crystal  system  method  remark  log10 of the uptake rate on Co(0001) over that on SiO2 (150 °C)  log10 of the uptake rate on Co(0001) over that on SiO2 (250 °C)  log10 of the uptake rate on Co(0001) over that on SiO2 (350 °C)
clean Co(0001) vs. amorphous SiO$_{2}$ with 4.1 OH/nm²  initial uptake of bis(cyclopentadienyl)cobalt with no inhibitor, P$_{prec}$ = 10 Pa  transition-state theory on r2SCAN+rVV10 (no better than guessing on published processes)  this method missed its lab check on sticking probabilities; first steps on ideal surfaces, not a film's selectivity; one patch of a glass that a learned potential made; the slab has a lower form; this approach missed its lab check on selectivity; uptake on Co(0001) may be too high  5.8  5.3  5.2